Compound & Symmetry & Method & Magnetic moment per atom [μB/atom] \\
\hline
tetragonal CsKNp$_{2}$O$_{7}$ & P4/mmm, no. 123 & r²SCAN+U & 0.00 \\
monoclinic BaNi(SeO$_{3}$)$_{2}$ & C2/c, no. 15 & r²SCAN+U & 0.20 \\
orthorhombic Y$_{2}$CoSi & Amm2, no. 38 & r2SCAN & 0.22 \\
CoGeRuO6 & P-31c & r²SCAN+U & 0.11 \\
tetragonal VCo$_{15}$Ni$_{4}$ & P4/mmm, no. 123 & r2SCAN & 1.38 \\
trigonal Ba$_{3}$YPd$_{2}$O$_{9}$ & P$\bar{3}$m1, no. 164 & r2SCAN & 0.07 \\
Fe5Ir4 & I4/mmm & r2SCAN & 0.00 \\
tetragonal CrPt$_{2}$Au & P4/mmm, no. 123 & r2SCAN & 0.84 \\
tetragonal Cs$_{2}$CdF$_{5}$ & P4/mmm, no. 123 & r2SCAN & 0.12 \\
tetragonal NpCr$_{2}$Si$_{2}$ & I4/mmm, no. 139 & r2SCAN & 0.71 \\
Cs2FeSe2 & Ibam & r²SCAN+rVV10 & 0.80 \\
orthorhombic KCeAgTe$_{4}$ & Pmmn, no. 59 & r²SCAN+rVV10 & 0.00 \\
hexagonal NbCoB & P$\bar{6}$2m, no. 189 & r2SCAN & 0.00 \\
Na2Pa2Te5 & Cmce & r²SCAN+rVV10 & 0.22 \\
rhombohedral Ta$_{6}$Cr$_{7}$ & R$\bar{3}$m, no. 166 & r2SCAN & 0.00 \\
orthorhombic Gd(SeO$_{3}$)Br & Pnma, no. 62 & r2SCAN & 0.00 \\
triclinic CuU$_{3}$O$_{10}$ & P$\bar{1}$, no. 2 & r²SCAN+U & 0.00 \\
monoclinic MnGeS$_{3}$ & P2$_{1}$/c, no. 14 & r²SCAN+rVV10 & 0.00 \\
orthorhombic La$_{4}$GaBiO & Cmcm, no. 63 & r²SCAN+rVV10 & 0.21 \\
trigonal MgTi$_{3}$S$_{6}$ & P$\bar{3}$m1, no. 164 & r²SCAN+rVV10 & 0.19 \\
ScZr2Cu & I4/mmm & r2SCAN & 0.06 \\
tetragonal Sr$_{3}$CaFe$_{4}$O$_{12}$ & P4/mmm, no. 123 & r²SCAN+U & 0.80 \\
cubic V$_{2}$Co$_{21}$B$_{6}$ & Fm$\bar{3}$m, no. 225 & r2SCAN & 0.86 \\
monoclinic Sr$_{2}$MnNpO$_{6}$ & P2$_{1}$/c, no. 14 & r²SCAN+U & 0.60 \\
Gd3(BO3)S3 & P-1 & r2SCAN & 0.00 \\
trigonal CaInVCl$_{6}$ & P312, no. 149 & r²SCAN+U+rVV10 & 0.22 \\
rhombohedral LaGdN$_{2}$ & R$\bar{3}$m, no. 166 & r2SCAN & 0.00 \\
tetragonal La$_{4}$Si$_{2}$Sb & I$\bar{4}$2d, no. 122 & r2SCAN & 0.00 \\
rhombohedral Na$_{4}$MnPu$_{3}$S$_{8}$ & R$\bar{3}$m, no. 166 & r2SCAN & 0.56 \\
orthorhombic Mg$_{3}$NiIr$_{2}$ & Cmmm, no. 65 & r2SCAN & 0.00 \\
monoclinic Mg$_{2}$Co$_{12}$B$_{7}$ & Pm, no. 6 & r2SCAN & 0.17 \\
trigonal Ni$_{2}$Pt$_{3}$Ag & P$\bar{3}$m1, no. 164 & r2SCAN & 0.44 \\